Computed values

crystal  space group  case  functional  result
Zr6AuBi (100) surface  Pm-3  terminated by Zr2Bi over Zr  DFT-r2SCAN  work function Φ 3.6 eV
NaBC4O8  Cmcm  (101) surface, ending in 2 O over 2 O and 2 C, from the bulk band edges  DFT-HSE06  conduction band minimum below the vacuum level 3.6 eV